With LAK on r2SCAN geometries, we obtain for an O atom (neighbours In at 2.07 Å (which has 4 O), In at 2.22 Å (5 O), In at 2.25 Å (6 O), In at 2.35 Å (6 O); 2.72 Å from the defect) at an O vacancy (charge +1; the missing O was bonded to 3 In; nearest metals In at 2.1 Å, In at 2.1 Å, In at 2.1 Å, Ga at 3.5 Å and In at 3.8 Å) in amorphous mixed oxide of indium, gallium and zinc in the atomic proportions 3:1:1 (remark: a learned potential made the glass; this form is never the stable one in HSE06) a s contribution to the local spin moment in the PAW sphere of 0.007 electrons and a p-orbital spin population in the atom's PAW sphere of 0.078 electrons. Calculations on a surface O atom (bonded to 4 Al; 2.2 Å below the surface's top heavy atom; one of 21 alike) of hydroxylated α-Al2O3(0001), with 15.3 bridging OH per nm² with PBEsol ΔSCF on r2SCAN+rVV10 geometries yield an O 1s core ionization energy (vacuum-level reference, calibrated using one measured peak) of 534.57 eV. With optB88-vdW//rev-vdW-DF2, we obtain for CoI adsorbed on the Co/Si-terminated CoSi(100) surface (remark: the same calculation in rev-vdW-DF2 missed its lab check) a formation energy relative to Co(s), HI(g) and H₂(g) of -1.29 eV. With PBE0-D3(BJ)/SMD//B3LYP-D4, we obtain for the reaction in water with H₂O and SiF₃(OAs(OH)₂) as reactants and As(OH)₃ and SiF₃(OH) as products (non-ionized species at 1 mol·L⁻¹ in pure water, solvent not modeled explicitly) (remark: checked against only a few measurements) a free energy of reaction ΔG_r (T = 25 °C) of -5.0 kJ/mol. With r2SCAN+rVV10//rev-vdW-DF2, we obtain for Ir(EtCp)(chd) adsorbed on Ir(211) precovered with 7.7 O per nm² (1.82 nm² cell, chd: 1,3-cyclohexadiene) (remark: the same calculation in rev-vdW-DF2 missed its lab check on clean surfaces; it binds differently on the clean surface) a change in adsorbate binding energy from the clean surface (positive = weakened, negative = strengthened) of 3.38 eV. Calculations on an O atom (bonded to 3 In; 3.64 Å from the defect) at an O vacancy (charge 0; the missing O was bonded to 1 In, 1 Ga and 2 Zn; nearest metals Ga at 1.5 Å, In at 1.9 Å, Zn at 2.4 Å, Zn at 2.5 Å and Zn at 3.6 Å) in InGaZnO₄ in a low-density amorphous state at 5.24 g/cm³ with LAK on r2SCAN geometries (remark: such values missed their lab check; a learned potential made the glass) yield a ¹⁷O QCC (C_Q) of 5.41 MHz. With r2SCAN+rVV10, we obtain for the reaction Hf(NMe2)4 → Hf(NMe2)3* + NMe2* (dissociative adsorption) on bare InP(110) (1.47 nm² cell) (remark: this method missed its lab check on barriers; a lower path may exist; the saddle may be that of another motion) an activation energy from the adsorbed state of 1.05 eV, a relative energy of the transition state (zero = separated reactants) of -1.07 eV, a reverse barrier of 0.03 eV and an energetic span of the reaction path (largest rise from any state to a later one) of 1.05 eV. With transition-state theory on optB88-vdW//r2SCAN+rVV10, we obtain for the reaction MoCp2H2 → MoH2(C5H5)* + C5H5* (MoCp2H2 = bis(cyclopentadienyl)dihydridomolybdenum) at a full inhibitor layer of bis(dimethylamino)dimethylsilane (bound by SiMe2(NMe2)2 → SiC4H12N* + C2H6N*; 1.1 per nm²) on clean (100)-oriented TiN surface (1.78 nm² surface unit cell, gas-phase pressure of 10 Pa) (remark: not checked against measurements; its electronic state is in doubt; with estimated vibrations) an Arrhenius activation energy of the reaction from the adsorbed state at 250 °C of 2.24 eV and a log10 of the rate constant from the adsorbed state in s⁻¹ at 250 °C of -9.3. With PBEsol, we obtain for Ru2 cluster on Ti(0001) (putative global minimum, unreacted with the surface) (remark: the same calculation in r2SCAN+rVV10 missed its lab check; includes a change of the slab's own moment; the program warned about an electronic state; the slab's magnetism may be an artefact) an energy released per atom when isolated adatoms aggregate into the cluster (positive if exothermic) of -0.08 eV, a binding energy of one atom to the rest of the adsorbed cluster, relative to an isolated adatom (positive if bound) of -0.15 eV, a ΔE per atom relative to bulk metal of -0.12 eV and a per-atom atomisation energy of the adsorbed cluster into gas-phase atoms, leaving the clean slab of 7.89 eV. With PBEsol, we obtain for P21/c ZrO₂ with 6.25% of the cations replaced by Ga and 6.25% by Nb (cell and ions relaxed to zero stress, single Zr₂₈Ga₂Nb₂O₆₄ SQS cell) (remark: not checked against measurements) an energy above the polar orthorhombic phase (Pca2_1) of -47.4 meV per formula unit. Calculations on the reaction N-H* + HfCl4 → N-HfCl3* + HCl at a full inhibitor layer of butylamine (bound by BuNH2 → C4H11N*; 1.7 per nm²) on amorphous Si3N4 with 4.3 NH2 and 4.3 NH per nm² (1.16 nm² cell) with ωB97M-V//r2SCAN+rVV10 (remark: not checked against measurements; its edge-sharing tetrahedra may be unusually reactive; one patch of a glass that a learned potential made; the slab has a lower form) yield a reaction energy including product desorption, relative to the separated reactants of -1.51 eV. Calculations on the aqueous cleavage of the Si-Ge bond of Si(GeH3)2(OH)-GeH3 (a cluster model of SiGe) by HF2⁻ (3 further explicit waters, etchant at 1 mol/L, associative path) with ωB97M-V/C-PCM//B3LYP-D4 (remark: this method missed its lab check; ωB97M-V's barriers for Ge and SiGe are far above those from measured etch rates) yield a Gibbs energy of activation at 25 °C taken as the largest increase from the reactants or any preceding minimum of 63.6 kJ/mol and a log10 of the per-bond transition state theory rate in s⁻¹ at 25 °C in 1 M etchant of 1.6. Calculations on an extra Li atom in amorphous Zr2Al2O7 (charge 0, mean over cells' lowest sites) with r²SCAN (remark: not checked against measurements; a learned potential made the glass; charge or spin leaves the guest in some cells) yield a dissolution energy relative to bulk Li of -0.82 eV and an E_sol (ref. free Li atom) of -2.39 eV. Calculations on a vacancy of Ge next to interstitial F in diamond-cubic Ge (Fd-3m) (net spin 0 μB at charge +1 and 1 μB at charge 0) with HISS yield a generalised configuration coordinate offset ΔQ between the +1 and 0 charge states of 3.95 amu^½ Å and a max. atomic displacement, +1/0 of 0.40 Å. Calculations on the gas-phase dissociative electron attachment e⁻ + (CH2SiH2)3 → C3H11Si3 (SMILES [CH]1[SiH2]C[SiH2]C[SiH2]1) + H⁻ (parent molecule: 1,3,5-trisilacyclohexane) with r2SCAN-D4//ωB97X-D3(BJ) (remark: not checked against measurements) yield a thermochemical onset at 0 K of 3.31 eV. With r2SCAN+rVV10, we obtain for the reconstructed fluorinated rutile TiO₂(110) surface with terminal and bridging F, after adsorption of 5.2 HF/nm² (surface unit cell of 1.15 nm²) (remark: a rebuilt layer, which a real surface needn't reach; sensitive to the slab's thickness) a Q_Bader (mean, before modification) of surface O that ends up bonded to 1 added H of -1.17 e, a mean QTAIM (Bader) atomic charge of surface O in the modified surface, 1 added H attached of -1.24 e, an initial mean bond distance to back-bonded Ti neighbors, intact bonds, for surface O that takes up 1 added H of 2.030 Å and a ⟨d(O–Ti)⟩ of the intact back bonds after modification for surface O bonded to 1 of the added H atoms of 1.988 Å. Calculations on ethylenediamine-assisted hydrolysis of the Si–O bond in Si(OH)₂F-OSi(OH)₃ (SiO₂ cluster model) in aqueous solution (explicit solvation by 3 further H2O, 1 mol dm⁻³ etchant, associative mechanism as an alternative to the lowest route found) with ωB97M-V/SMD//B3LYP-D4 (remark: this method missed its lab check) yield a Gibbs energy of activation at 25 °C taken as the largest increase from the reactants or any preceding minimum of 37.4 kJ/mol. With r2SCAN+rVV10, we obtain for CoCp2 adsorbed on bare rutile SnO2(110) (undissociated, 0.78 molecules/nm²) (remark: a self-trapped state could be lower; the gap nearly closes, so it's sensitive to the cell and method) a nonlocal correlation contribution to the adsorption energy (dispersion) of -0.56 eV. Calculations on polar orthorhombic Hf₀.₅Zr₀.₅O₂ (space group Pca2_1) with 12.5% of the cations replaced by Ga and 12.5% by Ta (cell and ions relaxed to zero stress, single Hf₁₂Zr₁₂Ga₄Ta₄O₆₄ SQS cell, single-domain state, 1 along the long axis, 3 along P measured from the fluorite phase) with LDA (remark: not checked against measurements; uncertain, as one strain is very soft) yield a piezoelectric strain coefficient d31 of -5.7 pm/V, a piezoelectric strain coefficient d32 of -2.4 pm/V, a piezoelectric strain coefficient d15 of -4.5 pm/V and a piezoelectric strain coefficient d24 of 12.5 pm/V. With transition-state theory on r2SCAN+rVV10, we obtain for the reaction MeSO3H → CH3O3S* + H* (by C-H scission; MeSO3H = methanesulfonic acid) on clean tungsten (110) surface (1.13 nm² surface unit cell, gas-phase pressure of 10 Pa) (remark: this method missed its lab check on sticking probabilities; a lower path may exist; a lower, reacted state exists; with estimated vibrations) a log10 of the attempt frequency for reaction from the adsorbed state in s⁻¹ at 250 °C of 12.2 and a log10 of the rate constant from the adsorbed state in s⁻¹ at 250 °C of 7.0. With PBE0-D3(BJ)//ωB97X-D3(BJ), we obtain for the gas-phase ion-pair formation e⁻ + Ir(Me-amd)2 → Ir(Me-amd)⁺ + Me-amd⁻ + e⁻ (Me-amd: N,N'-dimethylacetamidinato) (remark: not checked against measurements) a thermochemical onset at 0 K of 9.40 eV. Calculations on a vacuum-separated ZrO₂ (111) slab containing 4 cation planes and constructed from the non-centrosymmetric orthorhombic structure (space group Pca2_1) (polar along c, added OH⁻/H⁺ ion pairs at 1 per 46 Å² cell, anion on the positive face and cation on the negative) with r2SCAN+rVV10 (remark: not checked against measurements) yield a surface stress along the 7.17 Å cell edge (tensile positive) of 5.01 N/m, a surface stress f_⊥ (perpendicular to the 7.17 Å cell edge, positive for tension) of 2.72 N/m and an absolute off-diagonal component of the surface stress tensor, with one axis along the 7.17 Å cell edge of 0.12 N/m. Calculations on the reaction GaCl3(g) + H* → GaCl2* + HCl(g) (exchange with a surface group; the two bonds swap partners) at a surface Si atom on hydrogen-covered silicon (111) surface (surface cell area 1.15 nm²) with rev-vdW-DF2//r2SCAN+rVV10 (remark: not checked against measurements) yield a binding energy before reaction (negative if bound) of -0.54 eV, an E_rxn (separated products vs. separated reactants) of 0.13 eV, a reaction energy from separated reactants to adsorbed products, before desorption of -0.14 eV and a desorption energy of the gas-phase product of 0.28 eV. Calculations on heavily nitrogen-doped germanium (Fd-3m, 3.12% of sites substituted, 1.4×10²¹ cm⁻³) (neutral dopants on a regular lattice, r2SCAN cell of the dopant-free crystal, SOC off, L valley used for the CBM) with LAK on r2SCAN geometries (remark: not checked against measurements) yield a calculated average in-gap impurity band energy relative to the VBM of 0.50 eV, a calculated lower edge of the in-gap impurity band relative to the VBM of -0.14 eV, a calculated upper edge of the in-gap impurity band relative to the VBM of 0.75 eV, a fractional occupancy f of the in-gap impurity band of 50 %, a N character of the in-gap impurity band of 11 % and a fraction of the in-gap impurity band localized on the nearest neighbors of N of 33 %.